{"formula": "Ga4SnSb2Te", "sg": "I-42m", "case": "(102) surface", "xc": "the study of adsorption in HSE06+D4 (starting from r²SCAN+rVV10's structures)", "adsorption energy of O by HSE06+D4 [eV]": 0.50, "adsorption energy of S by HSE06+D4 [eV]": -0.63, "adsorption energy of O less that of S by HSE06+D4 [eV]": 1.133}